| Compound | System | Theory | Remark | Result |
|---|---|---|---|---|
| the aqueous cleavage of the Si-Br bond of Si(SiH3)3-Br (a cluster model of silicon after a halogen's etch) by HF | 3 further explicit waters, etchant at 1 mol/L, associative path | ωB97M-V/SMD//B3LYP-D4 | this method missed its lab check | gas-phase ΔEel part of the activation Gibbs energy at 25 °C 6.4 kJ mol⁻¹; continuum solvation term of the activation Gibbs energy ΔG‡ at 25 °C -24.2 kJ mol⁻¹; zero-point vibrational energy (ZPVE) contribution to the Gibbs energy of activation at 25 °C -1.0 kJ mol⁻¹; ΔH_therm contribution to ΔG‡(25 °C) 2.3 kJ mol⁻¹; activation entropy term −TΔS‡ at 25 °C 46.1 kJ mol⁻¹ |
| the aqueous cleavage of the Hf-O bond of Hf(OH)3-OY(OH)2(H2O) (a cluster model of doped or mixed HfO2) by H2O2 (keeping its O-O bond) | 3 further explicit waters, etchant at 1 mol/L, a path on which the metal first binds the new group | ωB97M-V/SMD//B3LYP-D4 | this method missed its lab check; the metal has fewer neighbors than in many solids, so may react far more easily than its film; the metal may hold too few waters; ωB97M-V's barriers on metals are below measured ones; forms with a further bridge, which can be much lower, were left out | gas-phase ΔEel part of the activation Gibbs energy at 25 °C 142.2 kJ mol⁻¹; continuum solvation term of the activation Gibbs energy ΔG‡ at 25 °C -78.9 kJ mol⁻¹; zero-point vibrational energy (ZPVE) contribution to the Gibbs energy of activation at 25 °C -3.3 kJ mol⁻¹; ΔH_therm contribution to ΔG‡(25 °C) -1.1 kJ mol⁻¹; activation entropy term −TΔS‡ at 25 °C 2.3 kJ mol⁻¹ |
| the aqueous cleavage of the Ga-O bond of Ga(OH)F(H2O)-OGa(OH)2(H2O) (a cluster model of Ga2O3) by H2O2 (keeping its O-O bond) | 3 further explicit waters, etchant at 1 mol/L, a path on which the metal first binds the new group | ωB97M-V/SMD//B3LYP-D4 | this method missed its lab check; the metal has fewer neighbors than in many solids, so may react far more easily than its film; the metal may hold too few waters; ωB97M-V's barriers on metals are below measured ones; forms with a further bridge, which can be much lower, were left out | gas-phase ΔEel part of the activation Gibbs energy at 25 °C 45.8 kJ mol⁻¹; continuum solvation term of the activation Gibbs energy ΔG‡ at 25 °C -2.6 kJ mol⁻¹; zero-point vibrational energy (ZPVE) contribution to the Gibbs energy of activation at 25 °C -4.3 kJ mol⁻¹; ΔH_therm contribution to ΔG‡(25 °C) -2.7 kJ mol⁻¹; activation entropy term −TΔS‡ at 25 °C 4.3 kJ mol⁻¹ |
| aqueous Si-O bond rupture in the SiF3-OSi(NH2)3 cluster model of Si oxynitride with H3PO4 as the etching species | 3 further explicit waters, etchant at 1 mol/L, associative path | ωB97M-V/SMD//B3LYP-D4 | this method missed its lab check | gas-phase ΔEel part of the activation Gibbs energy at 25 °C 67.7 kJ mol⁻¹; continuum solvation term of the activation Gibbs energy ΔG‡ at 25 °C -46.7 kJ mol⁻¹; zero-point vibrational energy (ZPVE) contribution to the Gibbs energy of activation at 25 °C 3.0 kJ mol⁻¹; ΔH_therm contribution to ΔG‡(25 °C) -2.7 kJ mol⁻¹; activation entropy term −TΔS‡ at 25 °C 4.4 kJ mol⁻¹ |
| the aqueous cleavage of the Si-N bond of SiH3-NHSiH3 (a cluster model of hydrogen-rich nitride or polysilazane) by F⁻ | 3 further explicit waters, etchant at 1 mol/L, associative path | ωB97M-V/SMD//B3LYP-D4 | this method missed its lab check; rough, as its top isn't a saddle; ωB97M-V's Si-N barriers are far below those from measured etch rates | gas-phase ΔEel part of the activation Gibbs energy at 25 °C -6.8 kJ mol⁻¹; zero-point vibrational energy (ZPVE) contribution to the Gibbs energy of activation at 25 °C 0.4 kJ mol⁻¹; ΔH_therm contribution to ΔG‡(25 °C) -0.2 kJ mol⁻¹ |
| aqueous-phase Si-O bond-breaking reaction between the H2F3⁻ anion and Si(OH)F2-OH | 3 further explicit waters, etchant at 1 mol/L, associative path | ωB97M-V/SMD//B3LYP-D4 | this method missed its lab check | gas-phase ΔEel part of the activation Gibbs energy at 25 °C -85.1 kJ mol⁻¹; continuum solvation term of the activation Gibbs energy ΔG‡ at 25 °C 51.1 kJ mol⁻¹; zero-point vibrational energy (ZPVE) contribution to the Gibbs energy of activation at 25 °C 7.1 kJ mol⁻¹; ΔH_therm contribution to ΔG‡(25 °C) -2.2 kJ mol⁻¹; activation entropy term −TΔS‡ at 25 °C 56.6 kJ mol⁻¹ |
| the aqueous oxidation of the Ge-Si bond of GeH2(SiH3)-SiH3 (a cluster model of SiGe) by H2O2 with H3O⁺ | 3 further explicit waters, etchant at 1 mol/L, its parts already together, one-step oxidation | ωB97M-V/SMD//B3LYP-D4 | this method missed its lab check; ωB97M-V's barriers for Ge and SiGe are far above those from measured etch rates | gas-phase ΔEel part of the activation Gibbs energy at 25 °C 113.2 kJ mol⁻¹; continuum solvation term of the activation Gibbs energy ΔG‡ at 25 °C -35.3 kJ mol⁻¹; zero-point vibrational energy (ZPVE) contribution to the Gibbs energy of activation at 25 °C 1.1 kJ mol⁻¹; ΔH_therm contribution to ΔG‡(25 °C) -0.6 kJ mol⁻¹; activation entropy term −TΔS‡ at 25 °C 52.1 kJ mol⁻¹ |
| cleavage of the Ge–O bond by HF in water for the Ge(OH)-OGeOH cluster model of GeO | 3 further explicit waters, etchant at 1 mol/L, associative path | ωB97M-V/SMD//B3LYP-D4 | this method missed its lab check; rough, as its top isn't a saddle | gas-phase ΔEel part of the activation Gibbs energy at 25 °C -49.7 kJ mol⁻¹; continuum solvation term of the activation Gibbs energy ΔG‡ at 25 °C 19.6 kJ mol⁻¹; zero-point vibrational energy (ZPVE) contribution to the Gibbs energy of activation at 25 °C 4.0 kJ mol⁻¹; ΔH_therm contribution to ΔG‡(25 °C) -0.5 kJ mol⁻¹; activation entropy term −TΔS‡ at 25 °C 53.4 kJ mol⁻¹ |
| aqueous cleavage of the Si-O bond of Si(OH)3-OPO(OH)2 (a cluster model of phosphosilicate glass) by F⁻ with NH4⁺ | 3 further explicit waters, etchant at 1 mol/L, its parts already together, associative path | ωB97M-V/SMD//B3LYP-D4 | this method missed its lab check | gas-phase ΔEel part of the activation Gibbs energy at 25 °C -16.6 kJ mol⁻¹; continuum solvation term of the activation Gibbs energy ΔG‡ at 25 °C 39.6 kJ mol⁻¹; zero-point vibrational energy (ZPVE) contribution to the Gibbs energy of activation at 25 °C 5.6 kJ mol⁻¹; ΔH_therm contribution to ΔG‡(25 °C) -2.5 kJ mol⁻¹; activation entropy term −TΔS‡ at 25 °C 5.9 kJ mol⁻¹ |
| hydrolysis of the Si–O bond in the SiO2 cluster model Si(OH)2F-OSi(OH)3 by H2O in aqueous solution | 6 further explicit waters, in pure water, associative path | ωB97M-V/SMD//B3LYP-D4 | this method missed its lab check | gas-phase ΔEel part of the activation Gibbs energy at 25 °C 78.7 kJ mol⁻¹; continuum solvation term of the activation Gibbs energy ΔG‡ at 25 °C -35.9 kJ mol⁻¹; zero-point vibrational energy (ZPVE) contribution to the Gibbs energy of activation at 25 °C -5.1 kJ mol⁻¹; ΔH_therm contribution to ΔG‡(25 °C) -3.4 kJ mol⁻¹; activation entropy term −TΔS‡ at 25 °C 7.7 kJ mol⁻¹ |
| aqueous cleavage of the Si-O bond of Si-OH at a corner of the cube Si8O12, whose other corners bear H (a cluster model of SiO2) by water (helped by H3PO4) | 3 further explicit waters, etchant at 1 mol/L, associative path | ωB97M-V/SMD//B3LYP-D4 | this method missed its lab check | gas-phase ΔEel part of the activation Gibbs energy at 25 °C -40.4 kJ mol⁻¹; continuum solvation term of the activation Gibbs energy ΔG‡ at 25 °C 60.8 kJ mol⁻¹; zero-point vibrational energy (ZPVE) contribution to the Gibbs energy of activation at 25 °C 1.3 kJ mol⁻¹; ΔH_therm contribution to ΔG‡(25 °C) -3.9 kJ mol⁻¹; activation entropy term −TΔS‡ at 25 °C 68.0 kJ mol⁻¹ |
| aqueous oxidation of the Si-Ge bond of Si(OH)2-Ge on an edge of a ten-atom cage cut from silicon and capped with H, as on a (100) face, with Si elsewhere (a cluster model of SiGe) by HO2⁻ | 3 further explicit waters, etchant at 1 mol/L, multistep oxidation | ωB97M-V/SMD//B3LYP-D4 | this method missed its lab check; ωB97M-V's barriers for Ge and SiGe are far above those from measured etch rates | gas-phase ΔEel part of the activation Gibbs energy at 25 °C 18.2 kJ mol⁻¹; continuum solvation term of the activation Gibbs energy ΔG‡ at 25 °C 22.9 kJ mol⁻¹; zero-point vibrational energy (ZPVE) contribution to the Gibbs energy of activation at 25 °C -2.6 kJ mol⁻¹; ΔH_therm contribution to ΔG‡(25 °C) -1.9 kJ mol⁻¹; activation entropy term −TΔS‡ at 25 °C 3.9 kJ mol⁻¹ |
| Si-H scission by F⁻ (aq., Si(SiH3)3-H cluster for Si) | 4 further explicit waters, etchant at 1 mol/L, associative path | ωB97M-V/SMD//B3LYP-D4 | this method missed its lab check | gas-phase ΔEel part of the activation Gibbs energy at 25 °C 60.4 kJ mol⁻¹; continuum solvation term of the activation Gibbs energy ΔG‡ at 25 °C 19.9 kJ mol⁻¹; zero-point vibrational energy (ZPVE) contribution to the Gibbs energy of activation at 25 °C -6.7 kJ mol⁻¹; ΔH_therm contribution to ΔG‡(25 °C) 4.7 kJ mol⁻¹; activation entropy term −TΔS‡ at 25 °C 43.1 kJ mol⁻¹ |
| aqueous cleavage of the Ge-Ge bond of Ge(OH)-Ge at a corner of a ten-atom cage cut from germanium and capped with H, as on a (111) face (a cluster model of germanium) by F⁻ | 3 further explicit waters, etchant at 1 mol/L, direct path with no adduct | ωB97M-V/SMD//B3LYP-D4 | this method missed its lab check; ωB97M-V's barriers for Ge and SiGe are far above those from measured etch rates | gas-phase ΔEel part of the activation Gibbs energy at 25 °C -17.7 kJ mol⁻¹; continuum solvation term of the activation Gibbs energy ΔG‡ at 25 °C 106.5 kJ mol⁻¹; zero-point vibrational energy (ZPVE) contribution to the Gibbs energy of activation at 25 °C -6.7 kJ mol⁻¹; ΔH_therm contribution to ΔG‡(25 °C) -1.5 kJ mol⁻¹; activation entropy term −TΔS‡ at 25 °C 61.3 kJ mol⁻¹ |